DFT results

Compound  Space group  System  Method  net magnetic moment of the vacancy supercell relative to the pristine supercell [μB]
Li4Cd2As2S  No. 164  neutral vacancy on the S sublattice  r2SCAN+rVV10  0.00
Zr3Cu4Sn4  No. 121  neutral vacancy on the Cu sublattice  r2SCAN meta-GGA  0.00
Pa2CuAu3  Imm2  neutral Cu vacancy  r2SCAN meta-GGA  0.09
La2AlN3  No. 15  neutral vacancy on the N sublattice  r2SCAN meta-GGA  1
KBa4Hf5N10  P4/n  neutral N vacancy  r2SCAN meta-GGA  0.99
CdAl3PbAs5  No. 160  neutral vacancy on the Cd sublattice  r2SCAN meta-GGA  0.00
Sc9Co4Ga2Ge  No. 123  neutral vacancy on the Sc sublattice  r2SCAN meta-GGA  -2.99
Ag6BiO8(CO3)  No. 44  neutral vacancy on the O sublattice  r2SCAN+rVV10  -0.85
Hf2W2AlC3  No. 194  neutral vacancy on the Al sublattice  r2SCAN meta-GGA  0.00
Ba2BiV2O7(PO4)  No. 14  neutral vacancy on the O sublattice  r2SCAN meta-GGA  0.00
MgSi2C2  No. 166  neutral vacancy on the Si sublattice  r2SCAN meta-GGA  0.00
lithium chromium titanium oxide  No. 91  neutral vacancy on the O sublattice  r2SCAN+U  0.00
LiBeVO4  I-4  neutral O vacancy  r2SCANh  0.00
Ba2HgSe2  No. 129  neutral vacancy on the Se sublattice  r2SCAN+rVV10  0.00
Sc8Ag4Ga3Sn  No. 123  neutral vacancy on the Ga sublattice  r2SCAN meta-GGA  0.00
SnIrTe  No. 14  neutral vacancy on the Sn sublattice  r2SCAN+rVV10  0.00